DFT results

formula & symmetry & case & functional & remark & result \\
\hline
Hf5ZrC3O2 & P1 & - & PBEsol & - & calculated bandgap energy 0.00 eV \\
FeCu3Sb4Te4 & Pm & - & PET-OMat-S (machine-learned potential) & not the ground state & average volume per atom 29.3 A^3/atom \\
tetragonal In$_{2}$TeS$_{4}$ & I4/m & - & PBEsol & - & CBM effective mass 0.28 mₑ \\
Ba3BiO & Pm-3m & In substituting for Bi, 1 in 8 & r2SCAN+SOC & doubtful & energy of substitution 0.68 eV \\
Rh2Pd & P-3m1 & neutral Pd vacancy, 27-atom cell & r²SCAN & - & D(E) averaged from about 0.4 eV below to about 0.4 eV above E$_{F}$ 1.510 states/eV per atom \\
monoclinic Hf$_{3}$Zr$_{2}$S$_{6}$Te$_{4}$ & Cm & - & rev-vdW-DF2 & - & calculated bandgap energy 0.00 eV \\
hexagonal Ti-Co compound Ti$_{7}$Co$_{3}$ & P6$_{3}$mc & - & HSE06 & - & D(E) averaged from about 0.4 eV below to about 0.4 eV above E$_{F}$ 0.827 states/eV per atom \\
YGeS & P4/nmm & (101) surface, 6.9 Å film & PBEsol & - & surface energy γ 0.91 J/m^2 \\
orthorhombic SiP2 & Pnma & - & EV93 & doubtful & direction-averaged hole mass m$_{h}$ (harmonic mean) 0.811 mₑ \\
orthorhombic Co-Ni-Pt compound Co$_{10}$Ni$_{3}$Pt$_{3}$ & Imm2 & - & MACE-MPA-0 (machine-learned potential) & - & average volume per atom 12.0 A^3/atom \\
triclinic MgCu$_{2}$P$_{2}$O$_{8}$ & P1 & neutral V$_{\mathrm{Cu}}$ center (site 2 of 2), 26-site supercell & r²SCAN & - & total spin moment per cell 1 Bohr magnetons; largest atomic spin magnetic moment 0.831 Bohr magnetons \\
TiMoNi2Al4 & Pmm2 & neutral Mo-on-Ti antisite, 32-atom cell, from the pure elements & HSE06 & doubtful: it includes the strain energy of another functional's geometry & energy of formation 0.63 eV \\